Calculated properties

| compound | system | theory | remark | activation barrier with respect to the separately adsorbed reactants [eV] |
|---|---|---|---|---|
| reaction MoF6* + Al* → MoF5* + AlF* on the Mo(110) surface | - | r2SCAN+rVV10//rev-vdW-DF2 | the same calculation in rev-vdW-DF2 missed its lab check; an adsorbed state has a lower form, perhaps behind a barrier; the barrier may be too low, as DFT didn't follow the whole path | 0.28 |
| the reaction CH3C(C)CH3* + O* → CH3C(C)CH2* + OH* on Ru(0001) | - | RPBE//rev-vdW-DF2 | - | 1.30 |
| reaction HCl* + O* → OH* + Cl* on Si-terminated hexagonal MoSi2(10-11) | - | r2SCAN+rVV10//rev-vdW-DF2 | the same calculation in rev-vdW-DF2 missed its lab check | 0.32 |
| formation of Hhfac* and HCOO* from hfac* and HCOOH* on Ir(111) | Hhfac: hexafluoroacetylacetone (enol), hfac: hexafluoroacetylacetonate | RPBE//rev-vdW-DF2 | a lower minimum lies just before the saddle; the top lies below the separated reactants or products | -0.20 |
| elementary step W(CH3)2(ads) + H(ads) → W(CH3)(ads) + CH4(ads) on tetragonal WSi2(112) with Si termination | - | rev-vdW-DF2 | this method missed its lab check; a much lower path may exist | 1.23 |
| the reaction CH2CHCHCH2* + O* → CH2CHCHCH* + OH* on Rh(111) | - | rev-vdW-DF2 | this method missed its lab check | 1.40 |
| reaction AlH(CH3)2Br* + ScBr2* → AlH(CH3)Br* + Sc(CH3)Br2* on the Al/Sc-terminated Al3Sc(111) surface | - | optB88-vdW//rev-vdW-DF2 | the same calculation in rev-vdW-DF2 missed its lab check; the saddle is only one stage's, and another may be higher; DFT didn't follow the whole path | 0.74 |
| elementary reaction Ta(NH)F* + H* → Ta(NH)* + HF* on ε-TaN(10-11) with N termination | - | r2SCAN+rVV10//rev-vdW-DF2 | the same calculation in rev-vdW-DF2 missed its lab check; a reactant or product has no intact minimum | 3.99 |